Task: estimate the r²SCAN+D4 result for Zr4OCl4 in No. 166.
Answer: volumetric mass density 4.53 g/cm³, energy relative to competing phases 1 meV per atom and total density of states (TDOS) at EF 0.25 per eV per atom